Simulation summary

hexagonal Ag2Pd3Y3 (P6_3/mcm) was studied in PET-OMAD-S (machine-learned potential), where its ΔH_f equals -0.61 eV/atom.
Within rMS-RPBEl, ScTiIrNi (F-43m) (remark: doubtful: it includes the strain energy of another functional's geometry) is found to have a ΔH_f of -0.66 eV/atom.
Within PBEsol, BaMg3 (P63/mmc) is found to have a ΔH_f of 0.00 eV/atom.
trigonal TiZrHf2N4 (P3m1) was studied in HSE06 (remark: doubtful: it includes the strain energy of another functional's geometry), where its ΔH_f equals -1.72 eV/atom.
Within vdW-DF-cx, orthorhombic CdAg2GeSTe3 (Ama2) (remark: doubtful: it includes the strain energy of another functional's geometry) is found to have a ΔH_f of -0.09 eV/atom.
Within rVV10, tetragonal CrCo2S4 (P-42m) is found to have a ΔH_f of -0.57 eV/atom.
Within r²SCAN, orthorhombic CoFeCuSrF8 (Cmm2) (remark: doubtful: it includes the strain energy of another functional's geometry) is found to have a ΔH_f of -2.63 eV/atom.
Within LDA, PbO2 (C2/m) (remark: doubtful: it includes the strain energy of another functional's geometry) is found to have a ΔH_f of -1.02 eV/atom. Experiment gives PbO2 (tetragonal, P42/mnm) a formation enthalpy of -276.6 kJ/mol (293 K).
monoclinic TaSrF7 (P2_1/m) was studied in MS-PBEl (remark: doubtful: it includes the strain energy of another functional's geometry), where its ΔH_f equals -3.38 eV/atom.
cubic CdMg3Ba4 (Im-3m) was studied in PBEsol, where its ΔH_f equals -0.12 eV/atom.
triclinic GaAlIn2Se6 (P1) was studied in LDA (remark: doubtful: it includes the strain energy of another functional's geometry), where its ΔH_f equals -0.57 eV/atom.
tetragonal Al4Ni2PtCo (P4mm) was studied in r²SCAN, where its ΔH_f equals -0.72 eV/atom.
tetragonal Al2Ag3NiTi6 (I4mm) was studied in r²SCAN+rVV10, where its ΔH_f equals -0.13 eV/atom.
orthorhombic SnGeCSi5 (P222) was studied in PET-OMAD-S (machine-learned potential), where its ΔH_f equals 0.25 eV/atom.
Within LDA, monoclinic TaHf3S2Te5Se (Pm) (remark: doubtful: it includes the strain energy of another functional's geometry) is found to have a ΔH_f of -0.93 eV/atom.
Within r²SCAN, rhombohedral Zr2Hf3C2N3 (R3m) is found to have a ΔH_f of -1.65 eV/atom.